Calculated properties

2H-MoSe<sub>2</sub> [P6<sub>3</sub>/mmc], Cl in an interstitial position (Cl<sub>i</sub>) | r2SCAN+rVV10 | nearest-neighbor Cl-Se distance (charge state +1) 2.25 Å | nearest-neighbor Cl-Se distance (charge state -1) 2.71 Å